Calculated properties

In grain-boundary diffusion in fcc Cu along the Σ5 (310)[001] symmetric tilt boundary
functional: DFT-PBEsol
remark: the same calculation in r2SCAN missed its lab check
relative energy of substitutional In, referenced to the most stable In state there: 0.00 eV
energy of substitutional In paired with an Cu-site vacancy, relative to the lowest-energy In state there: 0.40 eV
interstitial or interstitialcy In defect energy, with the most stable In state there as zero: 0.26 eV